Simulation summary

With PBEsol, we obtain for InHg [R-3m] (remark: without LO-TO splitting) a top zone-centre optical mode of 130 cm^-1.